DFT results

formula & space group & case & functional & remark & result \\
\hline
amorphous HfO2 with 6.7×10¹⁴ OH/cm² & - & reaction Hf(NMe2)4 → HfC8H24N4(H)* (in which the surface's O-H bond parts, with what it took from the surface in brackets; Hf(NMe2)4 = tetrakis(dimethylamido)hafnium) at a full inhibitor layer of methanethiol (bound by MeSH + OH* → CH3S* + H2O; 3.3 per nm²), less one molecule per cell,, lateral cell area 1.19 nm², under 10 Pa of gas & transition-state theory on r2SCAN+rVV10 & not checked against measurements; one patch of a glass that a learned potential made; the product can fall back, so it assumes a further step that takes 1 s; with estimated vibrations & log₁₀ of the net reaction rate per surface site (s⁻¹) at 150 °C, side reactions ignored -0.4; log₁₀ of the net reaction rate per surface site (s⁻¹) at 250 °C, side reactions ignored -4.3; log₁₀ of the net reaction rate per surface site (s⁻¹) at 350 °C, side reactions ignored -7.0 \\
gas-phase reaction HfCl3(acac) → HfCl3 + acac & - & acac: acetylacetonato & ωB97M-V//PBE0-D3(BJ) & not checked against measurements & bond-breaking enthalpy at 298 K 530.7 kJ/mol; reaction Gibbs energy, ΔrG, at T = 298 K and p = 1 bar 470 kJ/mol; reaction Gibbs energy, ΔrG, at T = 500 K and p = 1 bar 428 kJ/mol; reaction Gibbs energy, ΔrG, at T = 700 K and p = 1 bar 387 kJ/mol \\
the reaction SiBr3N(CH3)2* → SiBr2N(CH3)2* + Br* on Si-terminated TiSi(210) (axes b < c < a) & - & - & RPBE//rev-vdW-DF2 & not checked against measurements & reaction energy with each species adsorbed separately -1.31 eV \\
atomic Cl adsorbed on hydroxylated α-Al2O3(0001), with 15.3 bridging OH per nm² & - & coverage 0.73 per nm² & r2SCAN+rVV10 & - & surface deformation energy 0.18 eV; interaction energy of the deformed adsorbate and surface -1.28 eV; nonlocal correlation contribution to the adsorption energy (dispersion) -0.13 eV; ΔZPVE upon adsorption 0.02 eV; highest normal-mode wavenumber of the adsorbate in the harmonic approximation 179 cm⁻¹ \\
N interstitial in a Ti3AlC(001)/amorphous HfO2/Ti3AlC(001) stack & - & site: outer electrode plane at interface 1, sheet concentration: 7.2×10¹³/cm² & HSE06 hybrid DFT & one site in one model; run without spin; only its sign was checked against measurements & ΔΦB,n (> 0 when the effective work function increases) 0.03 eV \\
neutral Kr atom interacting with a neutral W atom in vacuum & - & lowest state found, E(AB) − E(A) − E(B) & scalar-relativistic CCSD(T) & not checked against measurements; lacks spin-orbit coupling, which matters here & energy relative to the separated atoms at R = 3 Å 0.111 eV; energy relative to the separated atoms at R = 3.25 Å 0.027 eV \\
clean Ru(0001) & - & reaction [C6H13S]* + Ru(tmm)(CO)3 → [C6H13S]Ru(tmm)(CO)2* + CO (Ru(tmm)(CO)3 = tricarbonyl(trimethylenemethane)ruthenium) at a full inhibitor layer of hexanethiol (bound by HexSH → C6H13S* + ½ H2; 5.7 per nm²), lateral cell area 1.57 nm², under 10 Pa of gas & transition-state theory on rev-vdW-DF2//r2SCAN+rVV10 & not checked against measurements; a spectator ligand has slipped on or left its metal; with estimated vibrations & Arrhenius activation energy for product desorption into the gas phase at 250 °C 1.36 eV; log10 of the desorption rate constant of the gaseous product in s⁻¹ at 250 °C 1.6 \\
8-formula-unit anatase TiO2 cell containing 1 Sr_Ti and 1 oxygen vacancy (V_O) & - & lowest-energy configuration found, relaxed to zero stress, space group P1, parent anatase axes with a ≤ b, single domain at 0 K and constant strain & DFT-LDA & the same calculation in r2SCAN+rVV10 missed its lab check; the anatase cell is probably only metastable; the anatase cell is partly reconstructed & smallest principal component of the static permittivity tensor 16.8; intermediate principal static relative permittivity 21.5; largest eigenvalue of the static dielectric tensor 30.5 \\
Ta$_2$N & P$\bar{3}$1m, #162 & silver atom occupying a nitrogen lattice site, lowest-energy inequivalent site & r2SCAN meta-GGA & not checked against measurements & dissolution energy of Ag with bulk Ag and N2 as reference states 9.63 eV \\
polar Pca2₁ Hf0.5Zr0.5O2 containing La on 6.25% of cation sites together with compensating O-site vacancies on 1.56% of O sites & - & ε = -1% (biaxial), (001) film, Hf15Zr15La2O63 SQS supercell, uniform P reversal along the tetragonal-mediated path & HSE06 on r2SCAN+rVV10 geometries & not checked against measurements; the tetragonal structure is distorted & switching barrier Eb 55.2 meV per formula unit \\
OH-terminated α-cristobalite SiO2(101) bearing 4.9 single Si–OH groups per square nanometer & - & C atom (in a molecule with no bond to the surface; bonded to 3 H and Hf) of intact adsorbed Hf(MeCp)2Me(OMe), 0.61 nm⁻² coverage & r2SCAN+rVV10 & - & minimum bond distance r_min(C–H) 1.09 angstrom; longest C–H bond length 1.10 angstrom; length of the C–Hf bond 2.25 angstrom; perpendicular height above the outermost heavy atom of the adsorbate-free substrate 4.9 angstrom \\
amorphous Ga2O3 & - & O atom (bonded to 3 Ga at 1.82 to 1.92 Å) (the lower in coupling of 2 such), defect-free, quenched sample 2 & HSE06 on r2SCAN geometries & such values missed their lab check; a learned potential made the glass & electric quadrupole coupling constant C_Q of the O-17 nucleus 5.13 MHz \\
CuNi2Ti & Pmmn, no. 59 & top surface (010), transport within that plane at right angles to [100], monocrystalline, completely diffuse boundary scattering, cell chosen with a < b & r2SCAN + a Boltzmann size-effect model & not checked against measurements; its bulk resistivity comes from a calculation that missed its lab check & resistivity of a 5 nm wide square wire at 295 K 86.3 uOhm cm; resistivity of a 10 nm wide square wire at 295 K 56.5 uOhm cm; resistivity of a 20 nm wide square wire at 295 K 41.6 uOhm cm \\
gas-phase dissociation Al(vinyl)Cl2 → AlCl2 + C2H3 & - & - & CCSD(T)//ωB97X-D3(BJ) & not checked against measurements & bond dissociation energy at 0 K 3.95 eV \\
ScAl3 & Pm-3m, no. 221 & SISF on (111), displaced by 1/3[-1-12], at an equibiaxial in-plane strain of 2% in tension & RPBE on r2SCAN geometries & the same calculation in r2SCAN missed its lab check & fault energy per unit area 125 mJ/m² \\
neutral Ne atom interacting with a neutral Hf atom in vacuum & - & head-on impact, CM-frame energies, lowest electronic state obtained & scalar-relativistic LDA & not checked against measurements & distance of closest approach at 1000 eV 0.506 angstrom; distance of closest approach at 3000 eV 0.3472 angstrom \\